Simulation summary

Ru-substituted 2H-WS2 (P63/mmc, 4.17% of W replaced, N_Ru = 7.7×10²⁰ cm⁻³), bulk van der Waals crystal, ordered neutral dopants, lattice fixed at undoped-host r2SCAN+rVV10 values, mm2 (C2v) site, without spin-orbit coupling | LAK on r2SCAN+rVV10 geometries (remark: not checked against measurements; another form is close in energy, and other methods may prefer it) | shift on doping of the fourth-lowest level into which the conduction band edge splits 0.034 eV | spectral weight of the fourth-lowest level into which the conduction band edge splits 20 % | shift on doping of the fifth-lowest level into which the conduction band edge splits 0.274 eV | spectral weight of the fifth-lowest level into which the conduction band edge splits 11 %